Calculated properties

- thermal ALD MoSi₂ from Mo(CO)₆ + SiH₃N(CH₃)₂ (in that order) on Mo/Si-terminated tetragonal MoSi₂(110), doses: 10 Pa for 2 s then 100 Pa for 10 s, with 5 s purges: a mean-field microkinetic model on RPBE//rev-vdW-DF2 (worse than guessing on published processes) (remark: this model missed its lab check; growth from the precursor alone may be false; the model has no sink for the precursor's carbon, so any that stays limits growth; saturation is unsure, as dense layers rebuild the surface; no growth of MoSi2, with solid C favoured; that may be false, as this functional puts deposition too far uphill) net growth per cycle (GPC) of Mo at 200 °C 0.00 atoms/nm², net growth per cycle (GPC) of Si at 200 °C 0.00 atoms/nm²
- thermal ALD of Mo on Mo(110) from MoO2I2, then CH3CH2OH, doses: 10 Pa for 2 s then 100 Pa for 10 s, with 5 s purges: a mean-field microkinetic model on rev-vdW-DF2 (worse than guessing on published processes) (remark: this model missed its lab check; saturation is unsure, as dense layers rebuild the surface; no growth of Mo, with solid MoO2 favoured; that may be false, as this functional puts deposition too far uphill) net growth per cycle (GPC) of Mo at 300 °C 0.00 atoms/nm²